crystal  symmetry  system  theory  remark  result
C4Si3Ti  Amm2, No. 38  -2% equibiaxial strain in (001)  r²SCAN  -  maximum distance from C to its first-shell neighbors 2.001 Å; strain perpendicular to the (001) plane 1.662 %
AuCsS  Cmcm, No. 63  -  DD-RSH-CAM  -  theoretical VBM–CBM gap 3.7 eV
AuCuGe2Sc2  P3m1, No. 156  -  PET-OMAD-S (machine-learned potential)  -  elastic stiffness coefficient c44 67.55 GPa; Poisson's ratio (Voigt–Reuss–Hill average) 0.271; polycrystalline longitudinal sound velocity 4.813 km s⁻¹; transverse elastic wave velocity in the polycrystal 2.696 km s⁻¹; θ_D^el 347.0 K
ordered In0.5Al0.5P0.5As0.5  Pmm2, No. 25  +3% equibiaxial strain in (001)  PBEsol  -  atomic volume 25 Å³/atom
Be2Zn3Se4Te  Imm2  -  HSEsol+SOC  -  theoretical minimum vertical band gap 2.216 eV
Ge2S2SnTe  P3m1, No. 156  -  PBEsol  doubtful: it relaxed to a cell whose proportions differ from the given one's by over 8%  hole eff. mass (directional harmonic avg.) 0.131 m_e; shear modulus (VRH average) 25.59 GPa; polycrystalline Young's modulus (Hill) 64.97 GPa; elastic stiffness coefficient c11 104.0 GPa; elastic stiffness coefficient c12 25.92 GPa
Ti3V3Al2C4  P-3m1  -  PBEsol  -  elastic stiffness coefficient c33 340.0 GPa; elastic stiffness coefficient c44 151.5 GPa; Poisson's ratio (Voigt–Reuss–Hill average) 0.185; polycrystalline longitudinal sound velocity 8.953 km s⁻¹; transverse elastic wave velocity in the polycrystal 5.567 km s⁻¹; θ_D^el 808.1 K
At3CaCs  P63/mmc, No. 194  -  PET-MAD-S 1.6 (machine-learned potential)  without LO-TO splitting  ω_max(Γ) 221 cm^-1
Lu3C  Immm  -  PET-OMat-S (machine-learned potential)  -  E_f -0.2 eV atom⁻¹
tin sesquioxide  P21/c, No. 14  -  r²SCAN  -  atomic volume 14 Å³/atom
ordered CaSe0.25Te0.75  Cmmm, No. 65  -  r²SCAN  -  lowest optical phonon frequency at Γ (imaginary shown as negative) 63.29 cm^-1
Si6C3SnGe2  Fmm2  -  PET-MAD-S 1.6 (machine-learned potential)  -  bulk elastic modulus 107 GPa
stannite-type Cu2HgSnTe4  -  +2.25% equibiaxial strain in (001)  LDA  -  theoretical VBM–CBM gap 0.0 eV
GaMgSe2Te2Tl  C2, No. 5  -  HSE06  -  theoretical VBM–CBM gap 1.3 eV
ordered CsCuTe0.75Se0.25  Cm, No. 8  -  r²SCAN  -  atomic volume 41 Å³/atom
Mo2NiRh  Pmm2, No. 25  lattice fixed to that of Mo2IrRh  r²SCAN  -  D(E) averaged from about 0.2 eV below to about 0.2 eV above E_F 0.801 states/eV per atom; average electron speed at the Fermi level 3.870 10⁵ m/s; Drude plasma energy ħω_p averaged over directions 5.254 eV; direction-averaged resistivity scaling figure of merit (ρ_0λ) 8.506 10⁻¹⁶ Ω m²